Computed values

Compound  Symmetry  Case  Theory  Volume [Å³/atom]
hexagonal NaICl₂  P6₃/mmc  -  r2SCANh+SOC  31.9
tetragonal Ni₅Co  P4/mmm  -1.6% axial strain in the [110] direction  HSE03  11.0
β-silver tetraiodocadmate  I4̄2m  -  DFT-HSE06  40.0
tetragonal Au₂V₃  I4/mmm  -  DFT-PBEsol  14.5
tetragonal Ti₂ZrErP₂  I4mm  -  PET-OMat-S (machine-learned potential)  17.4
La2Cu3Ge  Pmm2  -  SOGGA11  22.3
rhombohedral PtPb₃S₇Te  R3m  -  MS-PBEl  27.9
orthorhombic ordered TiAsTe₀.₅Se₀.₅  Imm2  -  PET-MAD-S 1.6 (machine-learned potential)  19.4